DFT results

Crystal; Space group; Functional; Remark; Result
Na2AgSb; No. 63; DSH; -; computed band gap 1.16 eV
CaPdH2; No. 166; vdW-DF-cx; without LO-TO splitting; highest zone-center phonon 1846 cm⁻¹